ordered Sn₀.₂₅Ge₀.₇₅S₀.₂₅Se₀.₇₅ (space group Pm), Sn_Se⁰ defect (next to 3 Ge), 32-atom supercell, referenced to the pure elements
functional: rVV10
defect formation energy: 1.97 eV

ordered W₀.₅Mo₀.₅SiC₂ (space group P3m1), V_Si⁰ defect (site 2 of 2), 32-atom supercell, referenced to the pure elements
functional: DFT (PBEsol)
defect formation energy: 6.54 eV

AlAu₂Mg (space group P6₃/mmc), Au_Al⁰ defect, 32-atom supercell, referenced to the pure elements
functional: PET-OMAD-S (machine-learned potential)
defect formation energy: 0.89 eV

Pt₂Ru (space group Immm), V_Ru⁰ defect, supercell of 27 atoms, under platinum-rich conditions
functional: PET-OMat-S (machine-learned potential)
defect formation energy: 0.90 eV

GeSi₄Sn (space group P2₁), V_Si⁰ defect (next to 2 Ge and 2 Sn), 24-atom supercell, referenced to the pure elements
functional: DFT-LDA
remark: doubtful: it relaxed to a cell whose proportions differ from the given one's by over 8%
defect formation energy: 1.82 eV

L12 InMg₃, Bᵢ⁰ defect, supercell of 32 atoms, under indium-rich conditions
functional: MACE-MPA-0 (machine-learned potential)
defect formation energy: 1.23 eV

ordered W₀.₅Mo₀.₅Se₁.₅Te₀.₅ (space group P3m1), V_Se⁰ defect (site 1 of 3), 24-atom supercell, referenced to the pure elements
functional: PBE+D3(BJ)
defect formation energy: 3.45 eV

Ge₃Si₁₁ (space group Cm), V_Ge⁰ defect (site 2 of 3), supercell of 56 atoms, under germanium-rich conditions
functional: PW91
remark: doubtful: it includes the strain energy of another functional's geometry
defect formation energy: 3.06 eV